ZnCu₃Ca₂Ge₄ (space group No. 115), neutral Cu_Ge defect (site 2 of 3), 30-atom simulation cell by r2SCAN -> DOS near E_F (about ±0.4 eV) 0.316 states/eV per atom
MnAgBr₃ (space group No. 12), neutral V_Ag defect, 30-atom simulation cell by HSE06 -> calculated widest DOS gap near the Fermi level E_F 3.516 eV, calculated E_gap (HOMO-LUMO) 0.000 eV, cell spin magnetic moment 29 μB, largest atomic spin magnetic moment 4.525 μB
BiAu₅S₄ (space group No. 2) by PBEsol -> DOS near E_F (about ±0.4 eV) 0.114 states/eV per atom
Cu2Sb-type MnAlGe (space group P4/nmm), Cu substituting for Mn, 1 in 8 by PBEsol+DMFT -> largest persistent d-electron local moment in the paramagnet 2.269 μB, maximum instantaneous local moment of a d shell 2.774 μB
Hf2Sb (space group I4/mmm), (001) surface, 14.2 Å film by HSE06 -> DOS near E_F (about ±0.2 eV) 0.887 states/eV per atom
AgCs₃F₄ (space group No. 71), (100) face, slab thickness = 6.0 Å by PBEsol -> EA 1.8 eV
Cu₂Pd₅Ti (space group No. 139), (100) face, slab thickness = 9.8 Å by PBEsol -> specific surface energy 2.0 J/m2
TaMoSe3Te (space group Pmm2) by rVV10 (remark: doubtful: the cell's symmetry or starting geometry may have kept it from a lower structure) -> DOS near E_F (about ±0.4 eV) 0.651 states/eV per atom
In₃RuY (space group No. 221), Co_Ru defect, on 1 of 6 sublattice sites by r2SCAN (remark: doubtful) -> energy of substitution 1.0 eV
SbAt₃ (space group No. 148) by HSE06+D3(BJ) -> m_e* 0.34 m0
Ga₂Ti₆As (space group No. 189), (101̄0) face, slab thickness = 18.1 Å by AM05 -> DOS near E_F (about ±0.2 eV) 1.028 states/eV per atom
YBa₂B₂O₆Cl (space group No. 11), neutral V_O defect (site 2 of 4), 48-atom simulation cell by PBEsol -> calculated widest DOS gap near the Fermi level E_F 2.276 eV, calculated E_gap (HOMO-LUMO) 2.276 eV
Al₂Sr₃O₆ (space group No. 139) by PBEsol -> calculated widest DOS gap near the Fermi level E_F 2.081 eV, calculated E_gap (HOMO-LUMO) 2.081 eV; vs observed: Al2Sr3O6 (Pa-3): band gap = 6.3 eV
VTaSi (space group No. 189), neutral vanadium-on-tantalum antisite defect, 27-atom simulation cell by PBEsol -> DOS near E_F (about ±0.4 eV) 0.936 states/eV per atom, near-E_F spin polarization -3.16 %, cell spin magnetic moment 3.392 μB, largest atomic spin magnetic moment 0.348 μB
SbAsSSe₂ (space group No. 8) by LDA (remark: doubtful: it includes the strain energy of another functional's geometry) -> energy of mixing ΔE_mix (reference states: Sb₂SSe₂ and As₂SSe₂, both in space group R3̄m) 18.56 meV atom⁻¹
HfScP₂ (space group No. 141), (110) face, slab thickness = 5.5 Å by r2SCAN -> mean distance to the closest neighbouring atom 2.539 Å, extent of the slab's atomic coordinates along the surface normal 3.936 Å, minimum interatomic distance 2.447 Å
HgF₂ (space group No. 225), Zn_Hg defect, on 1 of 16 sublattice sites by PET-OMat-S (machine-learned potential) -> energy of substitution -2.4 eV
Ni₃Pt (space group No. 166), (101̄0) face, slab thickness = 6.0 Å by r2SCAN+rVV10 (remark: doubtful: it includes the strain energy of another functional's geometry) -> specific surface energy 2.4 J/m2
Al₃AgCo₂ (space group No. 123), (110) face, slab thickness = 4.0 Å by PBEsol+SOC -> magnetic moment 0.2 μB per atom
Mg₂Si₂PAs₃ (space group No. 5), S_P defect, on 1 of 4 sublattice sites by SevenNet-0 (machine-learned potential) -> energy of substitution -0.9 eV
anti-CdCl2-type Y₂C, neutral Oᵢ defect, C-rich environment, 36 atoms per supercell by r2SCAN -> E_f -6.2 eV
BeZnS2 (space group I-42d), Cu substituting for Zn, 1 in 8 by r2SCAN -> energy of substitution 2.0 eV
SrB₂PbO₆ (space group No. 148), neutral V_O defect, 40-atom host supercell, chemical potentials taken from the elemental phases by MACE-MPA-0 (machine-learned potential) -> E_f 2.8 eV
In₄Na₄As₃P (space group No. 1) by r2SCAN -> transverse sound velocity v_t of the polycrystalline aggregate 1.905 km s⁻¹, θ_D from elastic constants 212.4 K